DFT results

[ωB97M-V//ωB97X-D3(BJ)] H loss from Si2H5Cl⁺ to give SiH3SiHCl⁺ in the gas phase, parent molecule: chlorodisilane (remark: not checked against measurements): dissociation energy (T = 0 K) = 1.49 eV
[PBEsol on r²SCAN geometries] added Cu atom in a-Hf2Si2O5N2, q = +2, EF = Eg/2 above the VBM, average of the lowest-energy sites of all cells (remark: not checked against measurements; a learned potential made the glass): solution energy referenced to bulk Cu = 2.29 eV, solution energy relative to a free copper atom = -1.79 eV